First-principles data

Q: What does hybrid DFT (HSE06) give for a (100) slab of TiCaN2 in Pmmn (9.0 Å film)?
A: The electron affinity is 1.68 eV.